First-principles data

According to GGA-PBE, monoclinic Cs5BiTe (space group Pm) has a formation energy from the elements of -0.57 eV per atom.

At the r²SCAN level, Na2Ba2(O2)3 (space group I213) shows a formation energy from the elements of -1.56 eV per atom.

At the r2SCAN+U level, CrTaOCl5 (space group P1) shows a formation energy from the elements of -1.69 eV per atom.

According to r²SCAN, tetragonal Dy2SbO2 (space group I4/mmm) has a formation energy from the elements of -3.01 eV per atom.